Computed values

crystal & space group & case & theory & remark & calculated band gap [eV] \\
\hline
Ga2Mn & P4/mmm, No. 123 & - & r2SCAN & - & 0.00 \\
ordered Ge1.75Si0.25C & P3m1, No. 156 & - & SCAN & - & 0.00 \\
C10H6Br2AgI4N2 & P-1, No. 2 & cell parameters taken from C10H6Br2CuI4N2 & r2SCAN & doubtful: a missing or small moment may come from starting with too little spin, or none & 0.00 \\
BiRuCa2O6 & C2/m, No. 12 & - & PBEsol+DMFT & - & 0.86 \\
Mo2PtSe2Te4 & P-6m2, No. 187 & +2% (0001) biaxial strain, out-of-plane dimension fixed & HSE06 & - & 0.00 \\
TiPtGe & P-43m & - & HSE12 & - & 0.00 \\
CuCa2F8 & C2/m, No. 12 & - & HSE12 & - & 1.55 \\
ZnSc6S2 & P-62m, No. 189 & - & PBEsol & - & 0.00 \\
GaPdBa & P21/c, No. 14 & - & HISS & - & 0.00 \\
HgCu2SiS4 & I-42m, No. 121 & at a pressure of 6 GPa & PBEsol & - & 0.66 \\
Pb7S5Se2 & C2/m, No. 12 & +3% (001) biaxial strain, out-of-plane dimension fixed & LDA & - & 0.26 \\
Al2PtRh & Fm-3m, No. 225 & cell parameters taken from RhNiAl2 & HSE06 & - & 0.00 \\